When AlMnEr(011) (Imma, #74) is calculated with r²SCAN, the surface energy is 1.48 J/m2.

We ran r²SCAN on kesterite SnBeCu$_{2}$S$_{4}$(101) (remark: may be polar) and found that its surface energy is 0.59 J/m2.

We ran r2SCAN+rVV10 on Ni$_{2}$Se$_{3}$(0001) (P$\bar{3}$1c, #163) and found that its surface energy is 0.63 J/m2.

We ran r²SCAN on the (10-12) surface of Ti3C2As (P63/mmc) and found that its surface energy is 1.89 J/m2.

We ran r2SCAN+rVV10 on Ba$_{8}$P$_{5}$Br(110) (I$\bar{4}$, #82) and found that its surface energy is 0.63 J/m2.

When MgAg$_{2}$GeO$_{4}$(101) (I$\bar{4}$, #82) is calculated with r²SCAN (remark: may be polar), the surface energy is 0.95 J/m2.

When the (010) surface of Sc4SbTe3 (Cmmm) is calculated with r2SCAN+rVV10, the surface energy is 0.56 J/m2.

When PdNi$_{2}$S$_{4}$(010) (Imma, #74) is calculated with r2SCAN+rVV10, the surface energy is 0.98 J/m2.

We ran r2SCAN+rVV10 on YNaS$_{2}$(0001) (R$\bar{3}$m, #166) and found that its surface energy is 0.68 J/m2.

We ran r2SCAN+rVV10 on Cs$_{4}$O(201) (I4$_{1}$/amd, #141) and found that its surface energy is 0.08 J/m2.

When the (110) surface of AgCuZnSnTe4 (I-4) is calculated with r2SCAN+rVV10, the surface energy is 0.68 J/m2.

We ran r²SCAN on Fe$_{2}$ScSi$_{2}$(111) (Pbcm, #57) and found that its surface energy is 1.99 J/m2.

We ran r2SCAN+rVV10 on the (100) surface of Hg3In4S (Cmmm) and found that its surface energy is 0.63 J/m2.

We ran r²SCAN on Al$_{3}$Sc$_{2}$(011) (Fdd2, #43) and found that its surface energy is 1.49 J/m2.

When Ta$_{3}$ZrN$_{4}$(310) (Pm$\bar{3}$m, #221) is calculated with PBEsol (remark: perhaps lowered by a distortion), the surface energy is 1.83 J/m2.

We ran r²SCAN on the (100) surface of Pt4Au5 (I4/mmm) and found that its surface energy is 1.40 J/m2.

When the (011) surface of Cu4Te5S (Pmmn) is calculated with r²SCAN, the surface energy is 0.25 J/m2.

When LiPF$_{6}$·3H$_{2}$O(10$\bar{1}$0) (P6$_{3}$mc, #186) is calculated with r2SCAN+rVV10, the surface energy is 0.23 J/m2.

When HgMg$_{3}$S$_{4}$(230) (Pmn2$_{1}$, #31) is calculated with r²SCAN, the surface energy is 0.50 J/m2.

When AlCd$_{2}$AgTe$_{4}$(102) (I$\bar{4}$, #82) is calculated with r2SCAN+rVV10 (remark: may be polar), the surface energy is 0.50 J/m2.

When chalcopyrite SnCdAs$_{2}$(103) is calculated with r2SCAN+rVV10, the surface energy is 0.72 J/m2.

When the (10-14) surface of CaVO2 (R-3m) is calculated with r²SCAN, the surface energy is 1.03 J/m2.

When Sc$_{6}$SiSe$_{5}$(10$\bar{1}$) (C2/m, #12) is calculated with r²SCAN, the surface energy is 0.62 J/m2.

We ran r²SCAN on BeCaO$_{2}$(110) (I$\bar{4}$2d, #122) and found that its surface energy is 0.64 J/m2.

When Ni$_{4}$RbAs$_{3}$(001) (P4/mmm, #123) (no spin) is calculated with PBEsol, the surface energy is 0.32 J/m2.

We ran r²SCAN on the (011) surface of Sr7Pb3N2 (Pmna) (remark: perhaps lowered by a distortion) and found that its surface energy is 0.73 J/m2.

When W$_{2}$Ca$_{2}$SrBa$_{3}$O$_{12}$(103) (P1, #1) is calculated with r2SCAN+rVV10, the surface energy is 1.32 J/m2.

We ran r²SCAN on TaGa$_{2}$Sr$_{2}$SbO$_{10}$(10$\bar{2}$) (P2/c, #13) and found that its surface energy is 1.26 J/m2.

We ran r2SCAN+rVV10 on Cd$_{4}$Te$_{3}$S(122) (Pmm2, #25) and found that its surface energy is 0.39 J/m2.

We ran r2SCAN+rVV10 on CdLi$_{2}$I$_{4}$(110) (Pnma, #62) (remark: perhaps lowered by a distortion) and found that its surface energy is 0.25 J/m2.

We ran r²SCAN on SiNCl(010) (Pca2$_{1}$, #29) and found that its surface energy is 0.03 J/m2.

When CuGeON(012) (Pmc2$_{1}$, #26) is calculated with r2SCAN+rVV10 (remark: may be polar), the surface energy is 1.32 J/m2.